First-principles data

r²SCAN+rVV10 predicts that the etch step (*Ge)2(*GeH)Si(OH) + H2O(g) → (*Ge)2Si(OH)2 + *GeH2 (H2O breaking the Si-Ge dimer bond) on OH/H-terminated Si0.5Ge0.5(100) (OH on Si and H on Ge in each dimer, alternating sides of the row) (fourfold-coordinated Si, initially 1.66 Å from O and 2.39/2.39/2.46 Å from its Ge neighbors, 2.46 Å bond dissociates, 1.22 nm² simulation cell) (remark: one random arrangement of the alloy) has a Si-O distance at the transition state (a bond that the reaction forms) of 1.88 Å, a Ge-H distance at the transition state (a bond that the reaction forms) of 2.34 Å, a scissile O–H bond length in the transition structure of 0.99 Å and a scissile Si–Ge bond length in the transition structure of 3.13 Å.